Calculated properties

r2SCAN meta-GGA predicts that an O atom (bonded to 2 In and 2 Zn; 3.48 Å from the defect) at interstitial H (charge +1; as a hydroxyl; nearest metals Zn at 2.3 Å, In at 2.5 Å, In at 2.6 Å, Ga at 2.8 Å and Zn at 3.0 Å) in amorphous InGaZnO4 (remark: not checked against measurements; a learned potential made the glass; without the cell's charged background, about 0.2 eV higher per unit of positive charge; with the core hole its sign may differ) has a ΔE_B(O 1s, initial state) with respect to the pristine-film O average of -0.25 eV and a change in the atom's initial-state O 1s binding energy on introducing the defect of 0.14 eV.